First-principles data

| Crystal | Case | Theory | Remark | Segregation energy from a substitutional site in bulk Mo (negative if bound) [eV] |
|---|---|---|---|---|
| Ti at the coincidence interface of Mo(110) with Ti-terminated TiN(111) | most open Mo site, solute density 1/0.98 nm⁻², coincidence cell 14:13, twist 0.8°, ε(TiN) = 0.2%, -2.7% | r2SCAN | not checked against measurements; an idealized interface, with no sites tried inside the TiN | 0.38 |
| Mg at the Σ7 [-111] symmetric tilt boundary with a (321) boundary plane in bcc Mo | on a Mo site at a distance of 2.3 Å from the grain boundary plane, 1 solute atom per 0.93 nm² of boundary | r2SCAN | this method missed its lab check | -0.13 |